DFT (r2SCAN) predicts that NaOCN (space group R3m) has a distance to the convex hull of 79 meV atom⁻¹, an atomization energy per atom of 5.12 eV/atom and a density ρ of 1.94 g cm⁻³. Experimentally, it has a density of 1.937 g/cm³ (F5_1 type).